{"compound": "NiTe3O8(110) slab", "space_group": "Ia-3", "system": "nonmagnetic calculation", "method": "r2SCAN+rVV10", "remark": "perhaps lowered by a distortion", "surface energy [J/m2]": 1.1}
{"compound": "YFeSi", "space_group": "P4/nmm", "method": "GGA-PBEsol", "logarithmically averaged phonon energy ħω_log [meV]": 20.2, "London penetration depth λ_L in the clean limit [nm]": 76, "superconducting coherence length in the clean limit [nm]": 604, "λ_ep⟨(ħω)²⟩ [meV²]": 249}
{"compound": "SnPO3Cl3", "space_group": "P-1", "method": "r²SCAN", "remark": "the crystal is unstable", "reaction energy for O2 evolution [eV per molecule]": 5.67}
{"compound": "ZrTi3Mn6Si2", "space_group": "P3m1", "method": "r²SCAN", "B_0 [GPa]": 103}
{"compound": "NaCl-type BaS", "method": "HSE", "computed electronic band gap [eV]": 3.1, "observed": "band gap = 4.0 eV"}
{"compound": "La2NbO5", "space_group": "P42/m", "method": "r²SCAN", "atomic volume [A^3/atom]": 16}
{"compound": "Mg3Au2Al5", "space_group": "P-1", "method": "r²SCAN", "mass density [g/cm³]": 5.45, "formation energy ΔE_cp relative to the most competing phases [meV/atom]": 22, "E_coh [eV/atom]": 3.30, "electronic DOS g(E_F) [per eV per atom]": 0.25}
{"compound": "LaSbTe3", "space_group": "Pm", "method": "r2SCAN+rVV10", "mass density [g/cm³]": 6.62, "formation energy ΔE_cp relative to the most competing phases [meV/atom]": 54, "E_coh [eV/atom]": 3.88, "electronic DOS g(E_F) [per eV per atom]": 0.17}
{"compound": "YNi2C2", "space_group": "Pm", "method": "r²SCAN", "magnetic moment [μ_B/atom]": 0.0}
{"compound": "(NH4)4P4O12", "space_group": "Cmce", "method": "r2SCAN+rVV10", "mass density [g/cm³]": 1.86, "formation energy ΔE_cp relative to the most competing phases [meV/atom]": -33, "E_coh [eV/atom]": 4.25, "observed": "density = 1.81 g/cm³ (ammonium tetrametaphosphate, single crystal, X-ray density, X-ray diffraction)"}
{"compound": "Fe2TiO5", "space_group": "Pm", "method": "r2SCAN+U", "B_0 [GPa]": 83}
{"compound": "Sc2WOs4IrB2", "space_group": "P4/mbm", "method": "r²SCAN", "magnetic moment [μ_B/atom]": 0.0}
{"compound": "MoMn2B4(121) slab", "space_group": "Immm", "method": "r²SCAN", "surface energy [J/m2]": 2.0}
{"compound": "Ti2SnO4", "space_group": "P-4", "method": "r2SCAN+U+rVV10", "atomic volume [A^3/atom]": 14}
{"compound": "CuGaO3", "space_group": "R3c", "method": "r²SCAN", "computed lowest direct bandgap [eV]": 1.06}
{"compound": "RuPoBr6", "space_group": "P-31c", "method": "r2SCAN+rVV10", "mass density [g/cm³]": 5.32, "formation energy ΔE_cp relative to the most competing phases [meV/atom]": 41, "E_coh [eV/atom]": 2.67}